DFT results

Q: What does PET-OMAD-S (machine-learned potential) give for a (0 1 0)-oriented Na6ZnSn2 surface (space group C2/m) (8.1 Å film)?
A: The surface energy is 0.40 J m-2.

Task: estimate the PET-OMAD-S (machine-learned potential) result for the (100) surface of In2PBr (space group Pmn21) (6.2 Å film).
Answer: surface energy 0.35 J m-2